Computed values

DFT-PBE predicts that the (100) surface of BiVO4 (space group P4/nbm) (8.4 Å film) has an electron affinity of 5.74 eV.
DFT-PBEsol predicts that a neutral C_Si center (site 4 of 4) in rhombohedral MoSi4C5 (space group R3m) (40-atom supercell) has a density of states within about 0.4 eV of the Fermi level of 0.197 states/eV per atom.
DFT (r2SCAN) predicts that a neutral Va_Cl center (5-fold site) in Li6MgCl8 Suzuki phase (30-atom supercell, elemental reference states) (remark: doubtful: it includes the strain energy of another functional's geometry) has a formation energy of 4.88 eV.
revPBE+D3(BJ) predicts that a (010) slab of monoclinic LiAsSe2 (space group Cc) (5.4 Å slab) has an electron affinity of 4.18 eV.